the gas-phase dissociation MoCl3(NEtMe) → MoCl3 + NEtMe was studied in r2SCAN-D4//ωB97X-D3(BJ) (remark: not checked against measurements), where its bond cleavage energy at 0 K equals 2.88 eV.
Within ωB97M-V//ωB97X-D3(BJ), bond scission in a free Sc(OH)$_{2}$ molecule to form Sc(OH) and OH (remark: not checked against measurements; spin-contaminated) is found to have a bond cleavage energy at 0 K of 5.05 eV.
Within CCSD(T)//ωB97X-D3(BJ), the gas-phase bond fission of MoFCl yielding MoF + Cl (remark: not checked against measurements) is found to have a bond cleavage energy at 0 K of 4.05 eV.
the gas-phase dissociation Fe(CO)3(CNMe) → Fe(CO)3 + CNMe (CNMe: methyl isocyanide) was studied in B2GP-PLYP-D3(BJ)//ωB97X-D3(BJ) (remark: not checked against measurements; a ground state's spin is unsure; spin-contaminated), where its bond cleavage energy at 0 K equals 1.45 eV.